Compound, Space group, Case, Theory, Work function φ [eV], lab value
Ca₂Cl₂CuO₂(1 0 0) surface, No. 139, 9.6 Å thick film, DFT-PBE, 4.45, -
Al4P2S3, -, "(11-20) film, about 8 Å thick (on the ordered crystal's own axes), with Te for the outermost S", RPBE, 5.30, -
TiW(1 0 0) surface, No. 65, 7.8 Å thick film, DFT-PBE, 3.53, -
AgInSn, P3m1, "(11-20) surface, 3.5 Å film", DFT-PBEsol, 4.38, -
BrClGe₄P₂, -, "C-on-P substitution (site 1 of 2) in a sheet, with 12.5% carbon", DFT-PBE, 5.57, -
FeMoSi2, -, "(001) film, about 9 Å thick (on the ordered crystal's own axes), with Cr for the outermost Mo", DFT-PBE, 4.10, -
As₂Cu₂Sr(1 0 0) surface, No. 139, 8.3 Å thick film, DFT-PBEsol, 3.52, -
GaHg(0 0 1) surface, No. 198, 11.4 Å thick film, DFT-PBE, 4.17, -
MoN₂Nb(11-20) surface, No. 187, 5.8 Å thick film, DFT (r2SCAN), 4.29, -
In(0001) surface, No. 194, 8.3 Å thick film, PBEsol+D3(BJ), 3.90, In (I4/mmm): work function 4.2 eV
mitrofanovite Pt₃Te₄(10-11) surface, No. 166, 10.3 Å thick film, DFT-PBEsol, 4.80, -
fcc Ba(1 1 1) surface, -, 10.7 Å thick film, MS2, 2.39, "Ba (Im-3m): work function 2.5 eV (approximate value, photoelectric)"
Ni3S2, R32, "(10-11) surface, 4.1 Å film", DFT (r2SCAN), 4.71, -
InSe₂Ta(11-20) surface, No. 187, 8.5 Å thick film, DFT-PBEsol, 4.25, -
B2 HfRu, Pm-3m, "(110) surface, 6.8 Å film", vdW-DF-cx, 4.20, -
FeNi(10-11) surface, No. 166, 6.4 Å thick film, DFT-PBEsol, 4.74, -